DFT results

Q: What does r2SCAN meta-GGA give for NbGd3O7 (Pc)?
A: The electron effective mass m* is 4.90 m_e.

Q: What does r2SCAN+rVV10 give for C10H10Cl2O3 (P21)?
A: The convex hull distance ΔE_hull is 249 meV per atom, the cohesive energy of the solid is 4.76 eV/atom and the D_calc is 1.66 g/cm3.

Task: estimate the r2SCAN meta-GGA result for RuMgP (P4/nmm).
Answer: ⟨V_Bader⟩(Mg) 6.2 Å^3, ⟨V_Bader⟩(Ru) 17.7 Å^3 and ⟨V_Bader⟩(P) 23.0 Å^3

Q: What does r2SCAN meta-GGA give for ScZr2Ru3 (P-3m1)?
A: The principal EFG component V_zz at the Sc site is 0.05 ×10²¹ V/m², the Sc-site field-gradient asymmetry parameter is 0.00, the size of the Sc NMR quadrupolar coupling C_Q is 0.268 MHz and the highest nuclear quadrupole resonance frequency of scandium is 0.057 MHz.

Task: estimate the r2SCAN meta-GGA result for K3Rh2O6 (R-3).
Answer: N(E_F) 0.11 per eV per atom

Task: estimate the HSE06 hybrid DFT result for V4CuO11 (Cm).
Answer: calculated lowest direct bandgap 2.78 eV

Q: What does r2SCAN meta-GGA give for TlPd2Se3 (P-3m1)?
A: The m*_DOS (electrons) is 0.52 m_e, the effective density of states at the conduction band edge at room temperature is 9.4e+18 cm^-3, the energy separation between the two lowest conduction bands is 0.48 eV, the hole mass is 0.40 m_e, the density of states effective mass of holes is 0.86 m_e and the valence-band effective DOS at room temperature is 2e+19 cm^-3.

Q: What does r2SCAN meta-GGA give for RbMg4Tl5 (P4/mmm)?
A: The Tl-6s N(E_F) per eV per Tl atom is 0.069 and the Tl-6p N(E_F) per eV per Tl atom is 0.50.

Task: estimate the r2SCAN shifted to the HSE06 gap + SOC result for β-hafnium nitride iodide.
Answer: refractive index at 589 nm (E ⊥ c) 2.71 and refractive index for 589 nm light polarised parallel to the c-axis 2.72

Q: What does r2SCAN meta-GGA give for SnIn3Rh2Ca2 (Cm)?
A: The K_0 is 73 GPa.

Task: estimate the r2SCAN meta-GGA result for Sn3AuPd4Ba2 (P-4m2).
Answer: plasma frequency 4.23 eV, √⟨v_F²⟩ 5.60 ×10⁵ m/s, ρλ 16.1 ×10⁻¹⁶ Ω m², smallest intraband plasma frequency 2.71 eV, maximum plasma frequency 4.82 eV and figure of merit ρλ along the optimal transport axis 12.5 ×10⁻¹⁶ Ω m²

Task: estimate the r2SCAN meta-GGA result for YPt7Si2 (I4/mmm).
Answer: absorptive part of the interband relative permittivity at 0.5 eV 58, absorptive part of the interband relative permittivity at 0.75 eV 43, absorptive part of the interband relative permittivity at 1 eV 28, absorptive part of the interband relative permittivity at 1.25 eV 20, absorptive part of the interband relative permittivity at 1.5 eV 21 and absorptive part of the interband relative permittivity at 2 eV 24

Q: What does r2SCAN meta-GGA give for CaIn6Sn (P4/mmm)?
A: The reflectivity at 450 nm is 83 %, the reflectivity at 550 nm is 82 %, the reflectivity at 633 nm is 83 % and the reflectivity at 650 nm is 83 %.

Task: estimate the r2SCAN meta-GGA result for ordered Hf0.5Ti0.5B2 (Immm).
Answer: unscreened free-carrier plasma energy ħω_p 4.13 eV, lowest bare plasma energy over all polarisations 3.99 eV, ħω of the lowest plasmon 22.26 eV, solar-weighted absorptance of an optically thick sample 44 %, visible light transmittance of a 10 nm film 22 % and hyperbolic window width 0.00 eV

Task: estimate the r2SCAN+rVV10 result for Sb2AsSe2 (C2/m).
Answer: elastic modulus c44 42.8 GPa, elastic modulus c55 7.4 GPa, elastic modulus c66 16.8 GPa, elastic modulus c15 0.8 GPa, elastic modulus c25 2.1 GPa and elastic modulus c35 1.5 GPa

Q: What does r2SCAN+rVV10 give for C14H16N6NiO4S2 (P-1)?
A: The site-resolved magnetic moment (Ni) is 1.65 μB.

Q: What does r2SCAN meta-GGA give for PtPdB (Fdd2)?
A: The hyperbolic window width is 0.00 eV and the average interband dielectric loss factor ε″ over the 800–2500 nm band is 35.

Task: estimate the r2SCAN meta-GGA result for Zn2Au3Ag2 (C2/m).
Answer: volume per atom 16.5 Å³/atom

Q: What does r2SCAN meta-GGA give for CrRbP2S7 (C2)?
A: The m_e* along b is 1.7 m_e, the electron effective mass along a direction 12° from the reciprocal axis c* is 25 m_e and the electron effective mass in a direction tilted 12 degrees from the a axis is 50 m_e.

Task: estimate the r2SCAN+rVV10 result for Cs3GaSe3 (C2/m).
Answer: electron occupation of the 5p subshell per cesium atom 6.0, cesium 5p band centre (filled states only, valence band top at zero) -8.09 eV, electron occupation of the 4s subshell per gallium atom 1.0, gallium 4s band centre (filled states only, valence band top at zero) -6.34 eV, electron occupation of the 4p subshell per gallium atom 1.8 and electron occupation of the 4p subshell per selenium atom 5.0

Task: estimate the r2SCAN meta-GGA result for SrPd6Si4 (P-6m2).
Answer: Sr-4d N(E_F) per eV per Sr atom 0.42, Pd-4d N(E_F) per eV per Pd atom 0.21 and Si-3p N(E_F) per eV per Si atom 0.35

Q: What does r2SCAN+rVV10 give for Cs6AgAu2I3 (C2/m)?
A: The mean net atomic charge of Cs from Bader analysis is 0.79 e, the mean net atomic charge of Ag from Bader analysis is -0.71 e, the mean net atomic charge of Au from Bader analysis is -0.80 e and the mean net atomic charge of I from Bader analysis is -0.81 e.

Task: estimate the r2SCAN+rVV10 result for SrBr2·6H2O (P321).
Answer: K_0 24 GPa

Q: What does r2SCAN+rVV10 shifted to the HSE06 gap give for PuLaO2Br2 (P4mm)?
A: The calculated absorption onset energy minus bandgap is 0.06 eV, the photon energy at which the direct absorption coefficient reaches 10 μm⁻¹ is 5.75 eV, the 589 nm absorption coefficient due to k-conserving transitions is 0.00 per μm and the ideal PCE at 0.5 μm absorber thickness (direct transitions only) is 7.6 %.